We ran r2SCANh on Mg16PS15 in Fmm2 and found that its heat of formation is -1.6 eV/atom.
We ran r2SCAN on Ca12V7ReO32 in P1, triclinic and found that its heat of formation is -3.0 eV/atom.
When BaCu3Sn4O12 in Im-3, cubic is calculated with r2SCAN+U, the heat of formation is -1.7 eV/atom.
We ran r2SCAN on Nb2PtAl3 in P6_3/mmc, hexagonal and found that its heat of formation is -0.8 eV/atom.
When C4O2N10 in P2_12_12_1, orthorhombic is calculated with r2SCAN+rVV10, the heat of formation is 0.5 eV/atom.
We ran r2SCAN on LiScS2 in R-3m, rhombohedral and found that its heat of formation is -2.0 eV/atom.
We ran r2SCAN on LaIr3 in R-3m and found that its heat of formation is -0.6 eV/atom.
We ran r2SCAN+rVV10 on Ag4SnSe4 in Cmcm, orthorhombic and found that its heat of formation is -0.2 eV/atom.
We ran r2SCAN on Bi8PdSi7O28 in P1, triclinic and found that its heat of formation is -2.0 eV/atom.
We ran r2SCAN+rVV10 on orthorhombic LaScO3 in Pnma and found that its heat of formation is -3.9 eV/atom.
We ran r2SCAN+U on LiLa2MoO6 in P21/c and found that its heat of formation is -3.0 eV/atom.
When CuRu2O6 in P321, trigonal is calculated with r2SCAN, the heat of formation is -1.0 eV/atom.